Simulation summary

According to r2SCAN with HSE06 band edges, a niobium atom occupying a tungsten lattice site (Nb_W) in Mg3WO6 in R-3, No. 148 (Wyckoff position 3a at (0, 0, 0), chemical potentials most favourable to the defect) has a defect formation energy of the 0 charge state for EF at the valence band edge of 1.78 eV and a defect formation energy of the -1 charge state for EF at the valence band edge of 3.06 eV. According to r2SCAN with HSE06 band edges, a lanthanum atom occupying a barium lattice site (La_Ba) in BaSm2PtO5 in P4/mbm, No. 127 (growth conditions most conducive to defect formation) (remark: further charges may be stable) has a defect formation energy of the +1 charge state for EF at the valence band edge of -0.27 eV and a defect formation energy of the -1 charge state for EF at the valence band edge of 5.62 eV. At the r2SCAN with HSE06 band edges level, a chlorine atom occupying an oxygen lattice site (Cl_O) in indium monoxide (InO) in I4/mmm, No. 139 (growth conditions most conducive to defect formation) shows a defect formation energy of the +1 charge state for EF at the valence band edge of 0.23 eV. At the r2SCAN+rVV10 with HSE06 band edges level, S vacancy in Rb2Pt3S4 in Fmmm (in the growth that favours it most) shows a defect formation energy of the -2 charge state for EF at the valence band edge of 5.88 eV. At the r2SCAN+rVV10 with HSE06 band edges level, a chlorine atom occupying an oxygen lattice site (Cl_O) in Rb2(OH)Br in P21/m, No. 11 (growth conditions most conducive to defect formation) shows a defect formation energy of the +1 charge state for EF at the valence band edge of 0.04 eV. According to r2SCAN with HSE06 band edges, a tungsten atom occupying a niobium lattice site (W_Nb) in niobium pentoxide (Nb2O5) in P1, No. 1 (Wyckoff position 1a at (0.71, 0.47, 0.0), chemical potentials most favourable to the defect) (remark: further charges may be stable) has a defect formation energy of the +1 charge state for EF at the valence band edge of -2.87 eV and a defect formation energy of the 0 charge state for EF at the valence band edge of 0.17 eV. According to r2SCAN with HSE06 band edges, a lanthanum atom occupying a barium lattice site (La_Ba) in tetragonal perovskite barium titanate (growth conditions most conducive to defect formation) (remark: further charges may be stable; By its imaginary polar vibration the perfect crystal would distort at 0 K, and these numbers are for the undistorted form) has a defect formation energy of the +1 charge state for EF at the valence band edge of -3.17 eV and a defect formation energy of the 0 charge state for EF at the valence band edge of 0.14 eV. According to r2SCAN with HSE06 band edges, a tungsten atom occupying a tantalum lattice site (W_Ta) in double perovskite barium indium tantalate (growth conditions most conducive to defect formation) (remark: further charges may be stable) has a defect formation energy of the +1 charge state for EF at the valence band edge of -3.36 eV, a defect formation energy of the 0 charge state for EF at the valence band edge of 0.75 eV and a defect formation energy of the -1 charge state for EF at the valence band edge of 5.35 eV. At the r2SCAN with HSE06 band edges level, a native bismuth interstitial (Bi_i) in α-bismuth oxide in P21/c, No. 14 (growth conditions most conducive to defect formation) shows a defect formation energy of the +2 charge state for EF at the valence band edge of 0.39 eV. According to r2SCAN with HSE06 band edges, a fluorine atom occupying an oxygen lattice site (F_O) in ZrCuSiAs-type LaZnAsO in P4/nmm, No. 129 (growth conditions most conducive to defect formation) (remark: further charges may be stable) has a defect formation energy of the 0 charge state for EF at the valence band edge of 0.46 eV. At the r2SCAN with HSE06 band edges level, an antimony atom occupying a tungsten lattice site (Sb_W) in triclinic tungsten trioxide in P-1, No. 2 (2i site at (0.25, 0.53, 0.72), under the growth conditions most favorable for the defect) shows a defect formation energy of the 0 charge state for EF at the valence band edge of 2.06 eV and a defect formation energy of the -1 charge state for EF at the valence band edge of 2.98 eV. According to r2SCAN with HSE06 band edges, Ti on Nb's site in ScNbO4 in Pnc2 (in the growth that favours it most) has a defect formation energy of the 0 charge state for EF at the valence band edge of 1.71 eV and a defect formation energy of the -1 charge state for EF at the valence band edge of 2.82 eV. According to r2SCAN with HSE06 band edges, a lanthanum atom occupying a barium lattice site (La_Ba) in BaSr4Au2O8 in I4/mmm, No. 139 (growth conditions most conducive to defect formation) (remark: further charges may be stable) has a defect formation energy of the +1 charge state for EF at the valence band edge of -0.79 eV and a defect formation energy of the -1 charge state for EF at the valence band edge of 4.58 eV. At the r2SCAN with HSE06 band edges level, a native silicon interstitial (Si_i) in Ba5Si2N6 in P212121, No. 19 (at the chemical potentials of the host's decomposition phases) shows a defect formation energy of the +4 charge state for EF at the valence band edge of 0.45 eV and a defect formation energy of the +3 charge state for EF at the valence band edge of 1.32 eV. According to r2SCAN with HSE06 band edges, barium on the zirconium site (Ba_Zr) in cubic barium zirconate in Pm-3m, No. 221 (growth conditions most conducive to defect formation) (remark: further charges may be stable) has a defect formation energy of the +2 charge state for EF at the valence band edge of 3.15 eV, a defect formation energy of the +1 charge state for EF at the valence band edge of 4.49 eV, a defect formation energy of the 0 charge state for EF at the valence band edge of 4.40 eV and a defect formation energy of the -2 charge state for EF at the valence band edge of 7.22 eV. At the r2SCAN with HSE06 band edges level, gallium on the lanthanum site (Ga_La) in rhombohedral lanthanum gallate (growth conditions most conducive to defect formation) shows a defect formation energy of the +1 charge state for EF at the valence band edge of 1.58 eV. At the r2SCAN with HSE06 band edges level, La on Ba's site in Ba2YTaO6 in I4/m (in the growth that favours it most) (remark: further charges may be stable) shows a defect formation energy of the +1 charge state for EF at the valence band edge of -3.42 eV. According to r2SCAN with HSE06 band edges, the argon interstitial (Ar_i) in rutile titanium dioxide in P42/mnm, No. 136 (growth conditions most conducive to defect formation) (remark: further charges may be stable) has a defect formation energy of the +2 charge state for EF at the valence band edge of 3.08 eV and a defect formation energy of the 0 charge state for EF at the valence band edge of 6.85 eV. According to r2SCAN with HSE06 band edges, a hafnium atom occupying a neodymium lattice site (Hf_Nd) in neodymium iodate (Nd(IO3)3) in P21/c, No. 14 (at the chemical potentials of the host's decomposition phases) has a defect formation energy of the +1 charge state for EF at the valence band edge of -0.30 eV. At the r2SCAN with HSE06 band edges level, barium on the tin site (Ba_Sn) in Ruddlesden–Popper Ba3Sn2O7 (growth conditions most conducive to defect formation) (remark: further charges may be stable) shows a defect formation energy of the +2 charge state for EF at the valence band edge of 2.93 eV, a defect formation energy of the +1 charge state for EF at the valence band edge of 3.95 eV, a defect formation energy of the 0 charge state for EF at the valence band edge of 5.26 eV, a defect formation energy of the -1 charge state for EF at the valence band edge of 6.45 eV and a defect formation energy of the -2 charge state for EF at the valence band edge of 8.38 eV. At the r2SCAN with HSE06 band edges level, a native aluminum interstitial (Al_i) in ordered Ga0.25Al0.75P in P-43m, No. 215 (growth conditions most conducive to defect formation) (remark: further charges may be stable) shows a defect formation energy of the +1 charge state for EF at the valence band edge of 1.63 eV. At the r2SCAN with HSE06 band edges level, Cl on O's site in BaAg2O2 in I41/amd (in equilibrium with the phases into which the crystal would decompose) (remark: further charges may be stable) shows a defect formation energy of the +1 charge state for EF at the valence band edge of 0.65 eV. According to r2SCAN with HSE06 band edges, Sn on Hf's site in Hf3SnO8 in P2 (site 1c at 0.5 0.5 0, in the growth that favours it most) (remark: further charges may be stable) has a defect formation energy of the 0 charge state for EF at the valence band edge of -0.03 eV. At the r2SCAN with HSE06 band edges level, In on La's site in orthorhombic LaInO3 in Pnma (in the growth that favours it most) shows a defect formation energy of the +1 charge state for EF at the valence band edge of 0.50 eV and a defect formation energy of the 0 charge state for EF at the valence band edge of 0.98 eV.